LDA run on α-iron disilicide, -1% strain applied along the [001] axis finished: lowest zone-centre optic mode frequency (negative when imaginary) = 234.8 1/cm
PBEsol run on PS3Tl (space group Immm) finished: lowest zone-centre optic mode frequency (negative when imaginary) = 23.99 1/cm
rev-vdW-DF2 run on zinc silicon nitride (ZnSiN2) (space group R3m) finished: lowest zone-centre optic mode frequency (negative when imaginary) = 164.6 1/cm
SevenNet-0 (machine-learned potential) run on Ag5SbY (space group P4/mmm) (remark: doubtful: it relaxed to a cell whose proportions differ from the given one's by over 8%) finished: lowest zone-centre optic mode frequency (negative when imaginary) = 52.62 1/cm
PBEsol run on Au2Mo3Ta (space group Amm2) finished: lowest zone-centre optic mode frequency (negative when imaginary) = 24.68 1/cm
PET-OMat-S (machine-learned potential) run on GePdTi (space group P-62m), [11-20] axis strained by +1%, remaining dimensions unchanged finished: lowest zone-centre optic mode frequency (negative when imaginary) = 64.95 1/cm
PBEsol run on As3Au4PSr4 (space group Imm2), ε_biax = -0.5% in the (001) plane finished: lowest zone-centre optic mode frequency (negative when imaginary) = 18.90 1/cm
PET-OMAD-S (machine-learned potential) run on C3Si2Zr (space group Imm2), +3% strain applied along the [010] axis finished: lowest zone-centre optic mode frequency (negative when imaginary) = 178.2 1/cm
r2SCAN run on KPt2Se3 (space group R-3m) finished: lowest zone-centre optic mode frequency (negative when imaginary) = 52.20 1/cm, average lattice thermal conductivity at 300 K = 2.942 W/(m K), κph(300 K) perpendicular to the c axis = 4.096 W/(m K), phonon thermal conductivity along the c-axis at 300 K = 0.635 W/(m K), isotopically pure lattice thermal conductivity κ_pure at 300 K, averaged over x, y and z = 3.007 W/(m K)
r2SCAN run on MgScAu2Si2 (space group P-6m2) finished: lowest zone-centre optic mode frequency (negative when imaginary) = 76.97 1/cm
PBEsol+D3(BJ)-ATM run on ordered MgTe0.25Se0.75 (space group Pm-3m), ε_biax = -1% in the (111) plane finished: lowest zone-centre optic mode frequency (negative when imaginary) = 49.05 1/cm
PBEsol run on C2HfSiTa2 (space group I4mm) finished: lowest zone-centre optic mode frequency (negative when imaginary) = 80.34 1/cm
PBEsol run on CuNiSi2Ti (space group I-4m2) finished: lowest zone-centre optic mode frequency (negative when imaginary) = 165.2 1/cm
WC run on MgPbSSe (space group P4/mmm), on the lattice of MgCdSSe finished: lowest zone-centre optic mode frequency (negative when imaginary) = 63.69 1/cm
r2SCAN run on Br2CaCl4SbTl (space group C2), -1.5% strain applied along the [001] axis finished: lowest zone-centre optic mode frequency (negative when imaginary) = 19.88 1/cm, orientationally averaged electronic relative permittivity εr,∞ = 3.551, directionally averaged long-wavelength refractive index = 1.884
PBEsol run on Al2Li2SSe3 (space group C2) finished: lowest zone-centre optic mode frequency (negative when imaginary) = 78.57 1/cm, orientationally averaged electronic relative permittivity εr,∞ = 4.949, directionally averaged long-wavelength refractive index = 2.225
SevenNet-l3i5 (machine-learned potential) run on HfN2TiZr2 (space group Pm) finished: lowest zone-centre optic mode frequency (negative when imaginary) = 35.73 1/cm
PET-OMat-S (machine-learned potential) run on Al3NbRh2 (space group P4/mmm), ε_biax = -1% in the (001) plane finished: lowest zone-centre optic mode frequency (negative when imaginary) = 107.6 1/cm
PBEsol run on CrB-type GeY, under +3.6% shear between [010] and [100] finished: lowest zone-centre optic mode frequency (negative when imaginary) = 107.5 1/cm
PBEsol run on Se3Ta2 (space group P2_1/m), ε_biax = -1.2% in the (100) plane finished: lowest zone-centre optic mode frequency (negative when imaginary) = 81.53 1/cm
r2SCAN run on CsKRb2Li4Te4 (space group I4mm), +1.5% biaxial strain in the (001) plane finished: lowest zone-centre optic mode frequency (negative when imaginary) = 52.35 1/cm, orientationally averaged electronic relative permittivity εr,∞ = 4.122, directionally averaged long-wavelength refractive index = 2.030, optical birefringence (extraordinary minus ordinary) = -0.077
MACE-MPA-0 (machine-learned potential) run on Nb2MoAu (space group Fm-3m) finished: lowest zone-centre optic mode frequency (negative when imaginary) = 123.7 1/cm
MACE-MPA-0 (machine-learned potential) run on Al3GaN2P2 (space group P3m1), ε_biax = +4.5% in the (0001) plane finished: lowest zone-centre optic mode frequency (negative when imaginary) = 90.60 1/cm
SevenNet-0 (machine-learned potential) run on F6FeInSr (space group P3m1), lattice parameters set to BaInFeF6 values finished: lowest zone-centre optic mode frequency (negative when imaginary) = -111.4 1/cm